r2SCAN+rVV10 run on fluorine-doped silicate glass (SiOF) with 7 at% F (Si36F8O68 supercell), reaction Si-F + HCl → Si-Cl + HF of one molecule with one Si-F bond, at one 1.58 Å bond picked as typical, with the attacked Si bonded to F at 1.58, O at 1.60, O at 1.60 and O at 1.62 Å, and the leaving F to 1 Si, in the product (remark: the glass is a bond-switching model) finished: distance from the attacked Si to the molecule's Cl = 2.02 Å
r2SCAN+rVV10 run on amorphous carbon-doped silicon oxide (SiCOH) with a methyl/Si molar ratio of one third (represented by Si30C10O55H30), reaction Si-CH3 + HCl → Si-Cl + CH4 of one molecule with one Si-CH3 bond, product state for one representative 1.84 Å Si–C bond, attacked Si initially coordinated by 3 O and 1 C, leaving C by 3 H and 1 Si at 107°, 113° and 114° to that bond (remark: the glass is a bond-switching model) finished: distance from the attacked Si to the molecule's Cl = 2.03 Å